r2SCAN+rVV10 run on CdHg2Te2S(100) slab in Cmc21 finished: E_vac − E_VBM = 5.54 eV
r²SCAN run on V3TlO9(100) slab in C2/c finished: E_vac − E_VBM = 7.51 eV
r²SCAN run on WBi2O6(20-1) slab in C2/m finished: E_vac − E_VBM = 6.77 eV
r2SCAN+rVV10 run on Sn3Se3S(101) slab in P21/m finished: E_vac − E_VBM = 5.08 eV